Calculated properties

When HfCaKSbO$_{6}$ [#216] is calculated with r2SCAN meta-GGA, the quadrupole coupling size (O) is 4.48 MHz and the highest NQR line (O) is 1.25 MHz. When ordered Hg$_{1.5}$Cd$_{1.5}$SbBr$_{3}$ [#164] is calculated with r2SCAN+rVV10, the quadrupole coupling size (Br) is 143 MHz and the highest NQR line (Br) is 80.3 MHz. When the cesium rubidium iron chloride CsRbFeCl$_{4}$ [#2] is calculated with r2SCAN+U+rVV10, the quadrupole coupling size (Rb) is 11.1 MHz, the highest NQR line (Rb) is 6.20 MHz, the field gradient Vzz (Fe) is 19.0 ×10²¹ V/m² and the field gradient's asymmetry (Fe) is 0.13. When BaAs2Te4 [Fdd2] is calculated with r2SCAN+rVV10, the quadrupole coupling size (As) is 106 MHz and the highest NQR line (As) is 53.4 MHz. When Fe$_{2}$AgI$_{6}$Cl$_{2}$ [#147] is calculated with r2SCAN+U+rVV10, the quadrupole coupling size (I) is 618 MHz, the highest NQR line (I) is 167 MHz, the field gradient Vzz (Cl) is 9.74 ×10²¹ V/m², the field gradient's asymmetry (Cl) is 0.00, the quadrupole coupling size (Cl) is 19.2 MHz and the highest NQR line (Cl) is 9.62 MHz. We ran r2SCAN+rVV10 on Eu$_{2}$AsI [#166] and found that its quadrupole coupling size (As) is 21.0 MHz, its highest NQR line (As) is 10.5 MHz, its field gradient Vzz (I) is 0.10 ×10²¹ V/m², its field gradient's asymmetry (I) is 0.00, its quadrupole coupling size (I) is 1.73 MHz and its highest NQR line (I) is 0.518 MHz. We ran r2SCAN meta-GGA on the scandium tantalum germanide Sc$_{2}$TaGe$_{2}$ [#127] and found that its quadrupole coupling size (Ta) is 1408 MHz, its highest NQR line (Ta) is 302 MHz, its field gradient Vzz (Ge) is 7.43 ×10²¹ V/m², its field gradient's asymmetry (Ge) is 0.77, its quadrupole coupling size (Ge) is 35.2 MHz and its highest NQR line (Ge) is 5.58 MHz. We ran r2SCAN meta-GGA on the lithium barium iridium fluoride LiBaIrF$_{6}$ [#149] and found that its quadrupole coupling size (Ba) is 75.0 MHz, its highest NQR line (Ba) is 37.5 MHz, its field gradient Vzz (F) is 14.0 ×10²¹ V/m² and its field gradient's asymmetry (F) is 0.16. We ran r2SCAN+U on KGe$_{2}$V$_{3}$O$_{9}$ [#194] and found that its quadrupole coupling size (Ge) is 15.9 MHz, its highest NQR line (Ge) is 2.65 MHz, its field gradient Vzz (V) is 8.80 ×10²¹ V/m², its field gradient's asymmetry (V) is 0.02, its quadrupole coupling size (V) is 11.1 MHz and its highest NQR line (V) is 2.37 MHz. When the scandium rhodium indium boride Sc$_{2}$Rh$_{5}$InB$_{2}$ [#127] is calculated with r2SCAN meta-GGA, the quadrupole coupling size (In) is 151 MHz, the highest NQR line (In) is 25.2 MHz, the field gradient Vzz (B) is -0.43 ×10²¹ V/m², the field gradient's asymmetry (B) is 0.94, the quadrupole coupling size (B) is 0.423 MHz and the highest NQR line (B) is 0.240 MHz. When intermetallic SrCaAg$_{3}$ [#63] is calculated with r2SCAN meta-GGA, the quadrupole coupling size (Ca) is 0.386 MHz and the highest NQR line (Ca) is 0.076 MHz. We ran r2SCAN meta-GGA on intermetallic VRuPt$_{2}$ [#123] and found that its quadrupole coupling size (Ru) is 35.6 MHz and its highest NQR line (Ru) is 10.7 MHz. We ran r2SCAN+U on NiLi$_{4}$GeO$_{6}$ [#5] and found that its quadrupole coupling size (Ge) is 7.02 MHz and its highest NQR line (Ge) is 1.16 MHz. We ran r2SCAN+U on Cs2UI6 [Fm-3m] and found that its quadrupole coupling size (I) is 175 MHz and its highest NQR line (I) is 52.4 MHz. We ran r2SCAN meta-GGA on intermetallic La$_{2}$MgAu$_{4}$Ga$_{3}$ [#115] and found that its quadrupole coupling size (Mg) is 0.203 MHz and its highest NQR line (Mg) is 0.061 MHz. When hambergite (Be$_{2}$BO$_{4}$H) is calculated with r2SCAN meta-GGA, the quadrupole coupling size (B) is 2.54 MHz and the highest NQR line (B) is 1.27 MHz. We ran r2SCAN meta-GGA on the titanium vanadium gallium carbide TiVGaC [#164] and found that its quadrupole coupling size (V) is 0.347 MHz, its highest NQR line (V) is 0.074 MHz, its field gradient Vzz (Ga) is -14.3 ×10²¹ V/m², its field gradient's asymmetry (Ga) is 0.00, its quadrupole coupling size (Ga) is 59.1 MHz and its highest NQR line (Ga) is 29.6 MHz. We ran r2SCAN meta-GGA on RbSbB$_{2}$O$_{6}$ [#31] and found that its quadrupole coupling size (Sb) is 81.0 MHz, its highest NQR line (Sb) is 23.4 MHz, its field gradient Vzz (B) is 2.54 ×10²¹ V/m², its field gradient's asymmetry (B) is 0.21, its quadrupole coupling size (B) is 2.49 MHz and its highest NQR line (B) is 1.26 MHz. We ran r2SCAN meta-GGA on InGe$_{2}$NbO$_{8}$ [#119] and found that its quadrupole coupling size (Nb) is 38.9 MHz and its highest NQR line (Nb) is 6.48 MHz. We ran r2SCAN meta-GGA on the vanadium chromium silicide VCrSi$_{4}$ [#12] and found that its quadrupole coupling size (Cr) is 11.4 MHz and its highest NQR line (Cr) is 5.80 MHz. When intermetallic Ni$_{4}$InSn$_{6}$ [#121] is calculated with r2SCAN meta-GGA, the quadrupole coupling size (In) is 77.6 MHz and the highest NQR line (In) is 12.9 MHz. When the tantalum nickel silicide Ta$_{4}$NiSi [#97] is calculated with r2SCAN meta-GGA, the quadrupole coupling size (Ni) is 13.3 MHz, the highest NQR line (Ni) is 6.67 MHz, the field gradient Vzz (Si) is 1.81 ×10²¹ V/m² and the field gradient's asymmetry (Si) is 0.00. When the strontium zinc neptunium oxide SrZnNpO$_{5}$ [#15] is calculated with r2SCAN+U, the quadrupole coupling size (Zn) is 11.1 MHz and the highest NQR line (Zn) is 3.26 MHz. When the cesium potassium sulfide CsKS [#62] is calculated with r2SCAN+rVV10, the quadrupole coupling size (K) is 1.13 MHz, the highest NQR line (K) is 0.599 MHz, the field gradient Vzz (S) is 0.34 ×10²¹ V/m², the field gradient's asymmetry (S) is 0.34, the quadrupole coupling size (S) is 0.578 MHz and the highest NQR line (S) is 0.295 MHz. When the lithium iridium copper hydride Li$_{2}$IrCuH$_{6}$ [#164] is calculated with r2SCAN meta-GGA, the quadrupole coupling size (Cu) is 56.0 MHz, the highest NQR line (Cu) is 28.0 MHz, the field gradient Vzz (H) is 1.09 ×10²¹ V/m², the field gradient's asymmetry (H) is 0.21, the quadrupole coupling size (H) is 0.075 MHz and the highest NQR line (H) is 0.060 MHz. We ran r2SCAN meta-GGA on ThCr2Si2-type Co$_{2}$LaSi$_{2}$ and found that its quadrupole coupling size (Co) is 33.2 MHz, its highest NQR line (Co) is 6.96 MHz, its field gradient Vzz (Si) is 3.51 ×10²¹ V/m² and its field gradient's asymmetry (Si) is 0.12. When intermetallic BaEu [#129] is calculated with r2SCAN meta-GGA, the quadrupole coupling size (Eu) is 98.3 MHz and the highest NQR line (Eu) is 29.5 MHz. We ran r2SCAN meta-GGA on the strontium zinc oxide SrZnO$_{2}$ [#166] and found that its quadrupole coupling size (Zn) is 63.8 MHz, its highest NQR line (Zn) is 19.2 MHz, its field gradient Vzz (O) is 7.44 ×10²¹ V/m², its field gradient's asymmetry (O) is 0.00, its quadrupole coupling size (O) is 4.60 MHz and its highest NQR line (O) is 1.38 MHz. We ran r2SCAN+U on Sr2MnMoO6 [P21/c] and found that its quadrupole coupling size (Mn) is 3.60 MHz, its highest NQR line (Mn) is 1.06 MHz, its field gradient Vzz (Mo) is 0.70 ×10²¹ V/m², its field gradient's asymmetry (Mo) is 0.62, its quadrupole coupling size (Mo) is 0.372 MHz and its highest NQR line (Mo) is 0.105 MHz. We ran r2SCAN+rVV10 on C15H11AsOS2 [Cc] and found that its quadrupole coupling size (O) is 10.6 MHz and its highest NQR line (O) is 2.95 MHz. We ran r2SCAN+rVV10 on the cesium lanthanum copper chloride CsLaCuCl$_{5}$ [#15] and found that its quadrupole coupling size (La) is 27.6 MHz, its highest NQR line (La) is 5.77 MHz, its field gradient Vzz (Cu) is -1.18 ×10²¹ V/m², its field gradient's asymmetry (Cu) is 0.00, its quadrupole coupling size (Cu) is 6.28 MHz and its highest NQR line (Cu) is 3.14 MHz. When Li$_{2}$V$_{2}$O$_{11}$P$_{2}$ [#18] is calculated with r2SCAN meta-GGA, the quadrupole coupling size (V) is 4.00 MHz, the highest NQR line (V) is 0.801 MHz, the field gradient Vzz (P) is -4.16 ×10²¹ V/m² and the field gradient's asymmetry (P) is 0.02.